Calculated properties

magnesium zinc tin selenide MgZnSnSe<sub>4</sub> [I-4, no. 82] by r2SCAN+rVV10 shifted to the HSE06 gap → ordinary refractive index at 589 nm 2.75, refractive index n<sub>c</sub> at 589 nm 2.83
Cu-Au-Al compound Cu<sub>15</sub>AuAl<sub>4</sub> [P4/mmm, no. 123] by r2SCAN meta-GGA → spectral width of the hyperbolic regime 0.00 eV, interband ε<sub>2</sub> averaged over 800–2500 nm 21
Sc2IrPtIn4 [Amm2] by r2SCAN meta-GGA → ω<sub>p</sub> 3.77 eV, Fermi velocity v<sub>F</sub> (rms) 5.05 ×10⁵ m/s, product of electrical resistivity ρ and carrier mean free path λ 18.4 ×10⁻¹⁶ Ω m², smallest principal plasma frequency 3.32 eV, highest plasma frequency ω<sub>p</sub> in any direction 4.15 eV, resistivity scaling figure of merit ρλ for the best axis 16.2 ×10⁻¹⁶ Ω m²
rubidium sodium telluride RbNa<sub>2</sub>Te<sub>2</sub> [P2<sub>1</sub>/m, no. 11] by r2SCAN+rVV10 → average QTAIM atomic volume of Rb 33.2 Å^3, average QTAIM atomic volume of Na 11.1 Å^3, average QTAIM atomic volume of Te 62.0 Å^3
Cu3Ag5 [P4mm] by r2SCAN meta-GGA → N(E<sub>F</sub>) 0.27 per eV per atom
manganese nickel phosphide MnNiP<sub>2</sub> [Pmn2<sub>1</sub>, no. 31] by r2SCAN meta-GGA → net magnetic moment μ 0.00 μB per atom
CrGaBr<sub>2</sub>F [P4/mmm, no. 123] by HSE06 hybrid DFT → calculated smallest direct gap 2.10 eV
Mn-Au compound MnAu<sub>5</sub> [P4/mmm, no. 123] by r2SCAN meta-GGA → Mn–Au nearest-neighbor distance 2.76 Å, d<sub>NN</sub>(Au–Au) 2.89 Å
MnCoB2 [Amm2] by r2SCAN meta-GGA → average QTAIM atomic volume of Mn 8.6 Å^3, average QTAIM atomic volume of Co 9.3 Å^3, average QTAIM atomic volume of B 7.5 Å^3
C<sub>9</sub>H<sub>10</sub>N<sub>2</sub>O<sub>5</sub> [P-1, no. 2] by r2SCAN+rVV10 → B/G 1.96, longitudinal elastic wave velocity (v<sub>l</sub>) 4.04 km s⁻¹, transverse speed of sound 2.23 km s⁻¹, average sound velocity 2.48 km s⁻¹, Debye temperature 357 K, lower limit of lattice thermal conductivity 1.1 W/mK
La-Ni-Al compound LaNi<sub>4</sub>Al<sub>6</sub> [P-6m2, no. 187] by r2SCAN meta-GGA → N(E<sub>F</sub>) 0.49 per eV per atom
CrP2F [Cmcm] by r2SCAN meta-GGA → principal EFG component V<sub>zz</sub> at the Cr site -3.74 ×10²¹ V/m², η<sub>Q</sub>(Cr) 0.34, unsigned quadrupole coupling constant (QCC) of Cr 13.6 MHz, position of the highest-frequency peak in the chromium NQR spectrum 6.92 MHz, principal EFG component V<sub>zz</sub> at the P site -9.54 ×10²¹ V/m², η<sub>Q</sub>(P) 0.46
Nb-Pt-Ga compound NbPt<sub>12</sub>Ga<sub>3</sub> [P4/mmm, no. 123] by r2SCAN meta-GGA → Im ε<sub>inter</sub> at ħω = 0.5 eV 24, Im ε<sub>inter</sub> at ħω = 0.75 eV 29, Im ε<sub>inter</sub> at ħω = 1 eV 32, Im ε<sub>inter</sub> at ħω = 1.25 eV 37, Im ε<sub>inter</sub> at ħω = 1.5 eV 32, Im ε<sub>inter</sub> at ħω = 2 eV 37
Zr2Co12As7 [P-6] by r2SCAN meta-GGA → Co–As nearest-neighbor distance 2.23 Å, Zr–As nearest-neighbor distance 2.86 Å
ordered Sc<sub>2</sub>Se<sub>0.5</sub>S<sub>2.5</sub> [C2/m, no. 12] by r2SCAN meta-GGA → electron effective mass along b 0.29 m_e, electron effective mass along [001] 0.31 m_e
Sc7Au2S2 [Imm2] by r2SCAN meta-GGA → G 42.7 GPa, Young's modulus E 110 GPa, lateral contraction ratio ν 0.29, crystallographic density D<sub>x</sub> 5.76 g/cm^3, modulus of hydrostatic compression 88.7 GPa, universal elastic anisotropy (A<sub>U</sub>) 0.39